First-principles data

compound, symmetry, case, functional, remark, result, measured
Sc2Ti2N3, C2/m, -, r2SCAN meta-GGA, -, net magnetic moment μ 0.00 Bohr magnetons per atom, -
InCdAsTe, No. 160, (112̄0) surface plane, r2SCAN+rVV10, -, valence band maximum below the vacuum level 5.31 eV, -
CuGdO₃, No. 167, -, r2SCAN+U, -, average volume per atom 10.9 A^3/atom, -
Sc2GeTe4, C2/m, -, HSE06 hybrid DFT, -, calculated electronic band gap 0.84 eV, -
Nb2AlC MAX phase, P63/mmc, -, r2SCAN meta-GGA, -, bulk modulus B0 186 GPa, bulk modulus = 165 GPa (sound velocities)
CuOsTi, No. 194, -, r2SCAN meta-GGA, -, bulk modulus B0 238 GPa, -
CdAg₂SiTe₄, No. 121, (001) surface plane, r2SCAN+rVV10, -, E_vac − E_CBM (semilocal DFT) 4.15 eV; semilocal ionization energy 4.81 eV, -
Bi₃Pb₅, No. 140, -, r2SCAN+rVV10, -, ΔEf 0.02 eV/atom, -
BaTe2F10, C2/c, -, r2SCAN+rVV10, -, net magnetic moment μ 0.00 Bohr magnetons per atom, -
lanthanum(III) tungstate, No. 15, (110) surface plane, r2SCAN meta-GGA, perhaps lowered by a distortion, surface energy 0.55 J/m^2, -
Ni₇Co₅, No. 65, -, r2SCAN meta-GGA, -, net magnetic moment μ 1.19 Bohr magnetons per atom, -
Ni2NbAl, Fm-3m, (110) surface, r2SCAN meta-GGA, "on (110), N next to Nb, H to Nb and Ni", "kinetic barrier to dissociation of surface-bound NH₃ with the r2SCAN meta-GGA 0.92 eV; EFS(NH₃ dissociation, adjacent fragments, r²SCAN) -1.80 eV; energy of the NH₃ dissociation transition state with the r2SCAN functional -0.406 eV", -
Mn₂₃B₆, No. 225, (111) surface plane, r2SCAN meta-GGA, "on the second side of (111), next to Mn", "EFS(H₂O dissociation, adjacent fragments, r²SCAN) -2.06 eV", -
TaScCa₂O₆, No. 14, -, r2SCAN meta-GGA, -, bulk modulus B0 169 GPa, -
FeTeSe, No. 198, -, r2SCAN+rVV10, -, net magnetic moment μ 0.00 Bohr magnetons per atom, -
SnNi₃, No. 194, "(101̄0) surface plane, spin-unpolarized", r2SCAN meta-GGA, -, work function φ 4.50 eV, -
Ga2SiS, I-42d, -, DD-r2SCANH with spin-orbit coupling, -, calculated electronic band gap 2.16 eV, -
Ir₅Sc₃Si₂, No. 127, (201) surface plane, r2SCAN meta-GGA, -, work function φ 3.90 eV, -
tantalum(III) nitride, No. 69, spin-unpolarized, r2SCAN meta-GGA, -, D_calc 15.07 g cm⁻³; atomization energy per atom 7.37 eV/atom; DOS(EF) 0.258 per eV per atom, "TaN (hexagonal, P-62m): cohesive energy = 7.8 eV per atom (atomization enthalpy at 298 K, thermochemical cycle); TaN (ε, hexagonal, P-62m): density = 14.3 g/cm³"
RuCd₈Hg₇Se₈S₈, No. 1, -, r2SCAN+rVV10, -, D_calc 6.50 g cm⁻³; E_compound − E_competing phases 124 meV per atom; atomization energy per atom 2.57 eV/atom, -
Ta₂Ni₄O₉, No. 165, (0001) surface plane, "BEEF-vdW, on RPBE's structures", -, H adsorption energy (BEEF-vdW) 0.11 eV; O adsorption energy (BEEF-vdW) 2.41 eV; E_ads(H) − E_ads(O) (BEEF-vdW) -2.31 eV, -
half-Heusler yttrium platinum antimonide, -, (111) surface plane, r2SCAN+rVV10, may be polar, surface energy 1.68 J/m^2, -
B33 PtZr, -, "(010) surface plane, slab: large", r2SCAN meta-GGA, -, F adsorption energy (r2SCAN) -2.124 eV, -
Sr3SiO5, P4/ncc, (111) surface, r2SCAN meta-GGA, -, surface energy 1.11 J/m^2, -
NiCoMg, No. 63, elements: metals, r2SCAN meta-GGA, -, lowest antisite pair formation energy -0.02 eV, -
Sr2PdO3, Immm, -, HSE06 hybrid DFT, -, ΔEf -2.13 eV/atom, -
Mo₂TeSe₃, No. 64, -, r2SCAN+D4, -, ΔEf -0.64 eV/atom, -
Sr7CoRh8Te8O48, P1, -, r2SCAN meta-GGA, the magnetic order is undecided, maximum local magnetic moment 2.52 μ_B; volume magnetization μ0M 0.13 T; energy gain of the FM state over the most stable alternative spin configuration 1 meV per magnetic atom, -
SnGa₄Sb₂Te, No. 121, (110) surface plane, r2SCAN+rVV10, -, E_vac − E_CBM (semilocal DFT) 3.95 eV; semilocal ionization energy 4.61 eV, -
Ta2Si, I4/mcm, -, r2SCAN meta-GGA, -, average volume per atom 16.0 A^3/atom, -
Pt₂Ca₂Si, No. 15, -, r2SCAN meta-GGA, -, bulk modulus B0 89 GPa, -
WBi₆O₁₂, No. 148, (0001) surface plane, r2SCAN meta-GGA, perhaps lowered by a distortion, surface energy 0.38 J/m^2, -